| compound | functional | Cr-I distance to the leaving ligand in the reactant [Å] | total Wiberg-Mayer bond order to the leaving ligand | relaxed force constant of the bond that breaks [N/m] | Bader charge on the leaving ligand in the reactant [e] | electronic dissociation energy to unrelaxed fragments [kJ/mol] |
|---|---|---|---|---|---|---|
| gas-phase reaction CrI2 → CrI + I | PBE0-D3(BJ) | 2.521 | 0.82 | 154 | -0.54 | 259 |